Crystal  Symmetry  Case  Theory  Computed electronic band gap [eV]
Ni₅Si₂(010) surface  Cccm, #66  11.0 Å thick film  hybrid DFT (HSE06)  0.00